| Formula | Symmetry | System | Theory | Remark | Result | observed |
|---|---|---|---|---|---|---|
| GaAlN2 | P-4m2, no. 115 | - | PET-OMat-S (machine-learned potential) | - | volume 11.2 Å³ per atom | - |
| LaOI | P4/nmm | neutral La vacancy, 24-atom cell | PBE+D3(BJ) | - | mean outward shift of the defect site's first shell of neighbours 0.281 Å; largest shift of a host atom 0.284 Å | - |
| Al3P2As | C222, no. 21 | Ti replacing Al (Ti_Al) (next to 1 As and 3 P), substituted fraction x = 1/12 | DFT (PBEsol) | - | lattice constant a 5.551 Å; lattice constant b 16.64 Å; lattice constant c 5.557 Å; mean distance from the doped site to its 4 nearest neighbours 2.429 Å; change in volume per atom 0.660 % | - |
| luzonite-type Ga3InAs4 | - | neutral vacant As site (Va_As), 32-atom simulation cell | DFT-LDA | - | calculated widest gap near the Fermi level 0.336 eV; calculated gap between filled and empty levels 0.000 eV | In0.25Ga0.75As (alloy, F-43m): band gap 1.18 eV (film, strained on GaAs, optical measurement) |
| (10-10) MoTaN2 surface | P-3m1, no. 164 | 10.0 Å thick | vdW-DF | doubtful: it includes the strain energy of another functional's geometry | surface energy 2.01 J/m² | - |
| (110) zircon-type BNbO4 surface | - | 4.4 Å thick | SevenNet-l3i5 (machine-learned potential) | - | surface energy 1.27 J/m² | - |
| HfZrS4 | P21/c | (010) surface, 12.5 Å film | DFT (PBEsol) | - | mean distance to the nearest neighbour 2.459 Å; distance between the film's outermost nuclei 11.85 Å; shortest distance between two atoms 2.424 Å | - |
| breithauptite (NiSb) | P63/mmc | - | r2SCAN meta-GGA | - | density of states within about 0.2 eV of the Fermi level 0.486 states/eV per atom; mean Fermi velocity 6.379 10⁵ m/s | - |
| SnGe | Imm2, no. 44 | P replacing Ge (P_Ge) (site 3 of 5), substituted fraction x = 1/15 | r2SCAN meta-GGA | - | density of states within about 0.4 eV of the Fermi level 0.130 states/eV per atom | - |
| Mo3TaS8 | P-6m2, no. 187 | P replacing S (P_S) (site 3 of 4), substituted fraction x = 1/24 | rev-vdW-DF2 | - | density of states within about 0.4 eV of the Fermi level 0.293 states/eV per atom | - |
| SrBaS2O6 | Pm, no. 6 | Bi replacing S (Bi_S) (site 2 of 2), with 12.5% bismuth | PBE+D3(BJ) | doubtful | net spin moment of the cell 1 μB | - |
| (11-20) In2CS surface | R3m, no. 160 | 5.8 Å thick | PET-OMat-S (machine-learned potential) | - | surface energy 0.77 J/m² | - |